r2SCAN+rVV10 run on low-cristobalite SiO2(101) (single-silanol coverage: 4.9 nm⁻²), band of the O-H stretch of weakly hydrogen-bonded OH bonded to Si (the 2nd highest in wavenumber of 3 such; 2 modes per cell) at the reacting site after the step O-H* + HfCp2Cl2 → O-Hf(C5H5)2Cl* + HCl, 1.6 nm² surface cell (remark: such values missed their lab check in r2SCAN+rVV10; the product may have lower forms) finished: harmonic wavenumber (intensity-weighted mean) = 3732 cm-1, harmonic wavenumber with D in place of H = 2719 cm-1